Computed values

Cu2 Se4 V1 [P-42m] by DFT-r2SCAN -> DOS near E<sub>F</sub> (about ±0.4 eV) 0.635 states/eV per atom
SrMgIn2Al [I-4m2], neutral Al vacancy, 25-atom cell by N12 -> DOS near E<sub>F</sub> (about ±0.4 eV) 0.416 states/eV per atom